{"formula": "Ti(cyclo[CCHCHCHCHCH])(C6H6) adsorbed on N/Ti-terminated TiN(100)", "xc": "rev-vdW-DF2", "shortest bond from adsorbate Ti to surface N [Å]": 2.01, "shortest bond from adsorbate Ti to surface Ti [Å]": 2.87, "shortest bond from adsorbate C to surface Ti [Å]": 2.41, "longest Ti-C bond length within the adsorbate [Å]": 2.37, "longest C-C bond length within the adsorbate [Å]": 1.46}